DFT results

| compound | space group | functional | G_VRH [GPa] | E_Hill [GPa] | C11 [GPa] | C12 [GPa] | C13 [GPa] | C33 [GPa] |
|---|---|---|---|---|---|---|---|---|
| InGaAlSb3 | P3m1, No. 156 | PET-MAD-S 1.6 (machine-learned potential) | 24.15 | 61.79 | 82.74 | 29.97 | 25.68 | 92.18 |